First-principles data

Task: estimate the transition-state theory on ωB97M-V//r²SCAN+rVV10 result for ethanethiol adsorbed on SiOCH, modeled as methylated amorphous SiO2 with 2.8 Si-CH3 and 1.4 OH per nm² (at a gas pressure of 10 Pa, in a 1.45 nm² simulation cell) (remark: not checked against measurements; one patch of a glass that a learned potential made; the slab may have a lower form).
Answer: lg θeq for molecular adsorption at 250 °C, with no reactions considered -6.6

Task: estimate the RPBE-D3//r²SCAN+rVV10 result for CF adsorbed on hydroxylated monoclinic HfO2(-111), with 2.3 terminal OH and 2.3 bridging OH per nm² (coverage 0.76 per nm², reacted: split into CO (with O from the surface, on Hf) and F (on Hf), 1 C-F bond opened) (remark: not checked against measurements; other products may be lower).
Answer: ΔE_ads, reactive, from the gas phase (exothermic < 0) -3.70 eV

Q: What does HSEsol give for Hf on In's site next to a vacancy of In in InGaZnO4 (space group P2/m) (with its cations ordered, in its lowest form at each charge) (remark: not checked against measurements)?
A: The (−1/−2) level relative to the valence band maximum is 1.15 eV, the ∂(ε(-1/-2) − E_VBM)/∂P is -5 meV/GPa and the d[EC − ε(-1/-2)]/dP is 27 meV/GPa.

Task: estimate the optB88-vdW//rev-vdW-DF2 result for the surface reaction CHC(CH)O(ads) + O(ads) → CHC(C)O(ads) + OH(ads) on Ru(10-15) (remark: not checked against measurements).
Answer: reaction energy for separately adsorbed reactants and products 0.20 eV

Task: estimate the ωB97M-V//r²SCAN+rVV10 result for HCOOH adsorption on OH- and H-covered Si(100)-2×1, one OH and one H per dimer, all OH on the same side of the row (non-dissociative adsorption, θ = 0.85 nm⁻²) (remark: not checked against measurements; at best metastable, as a reacted form is lower in r2SCAN+rVV10).
Answer: E_slab+ads − E_slab − E_ads,free -0.70 eV